First-principles data

V1.5Rh0.5O3 (C2/c), random alloy by r²SCAN+U => average V–O bond length 2.03 Å, average Rh–O bond length 2.05 Å
Bi2FeAl3O9 (Pbam), chemically disordered alloy by r²SCAN+U => average Fe–O bond length 1.96 Å, average Al–O bond length 1.86 Å
PbxSn1−xSe (x = 0.622) (Fm-3m), chemically disordered alloy by r²SCAN+rVV10 => average Pb–Se bond length 3.06 Å, average Sn–Se bond length 3.02 Å
Ca4Bi1.467As0.533O (I4/mmm), chemically disordered alloy by r²SCAN+rVV10 => average Ca–Bi bond length 3.30 Å, average Ca–As bond length 3.19 Å